DFT results

Compound & Case & Functional & Remark & Reactive adsorption energy from the gas (negative if exothermic) [eV] \\
\hline
BCl3 on the bare CoSi2(111) surface, terminated by a complete Si-Co-Si trilayer & coverage 0.91 per nm², reacted: split into BCl2 (on Co and Si) and Cl (on Co and Si), 1 B-Cl bond opened & r²SCAN+rVV10 & not checked against measurements; other products may be lower & -1.33 \\